{"compound": "rock-salt YN", "space_group": "Fm-3m", "method": "r²SCAN", "ρ [g/cm^3]": 5.82, "cohesive energy per atom [eV/atom]": 6.42, "measured": "density 5.87 g/cm³ (cubic), cohesive energy 1197 kJ/mol (heats of formation)"}
{"compound": "CoMoP", "space_group": "#62", "method": "r²SCAN", "rms Fermi velocity [10⁵ m/s]": 2.57, "ħω_p,a [eV]": 1.54, "ħω_p,b [eV]": 2.71, "plasma energy along the c direction [eV]": 2.37}
{"compound": "AlScSe3", "space_group": "#160", "method": "r2SCAN+rVV10", "ρ [g/cm^3]": 4.22, "decomposition energy (negative if stable) [meV atom⁻¹]": 25, "cohesive energy per atom [eV/atom]": 4.68}
{"compound": "LuHf3Be4Ge4", "space_group": "Fmm2", "system": "(110) surface", "method": "r²SCAN", "WF [eV]": 4.31}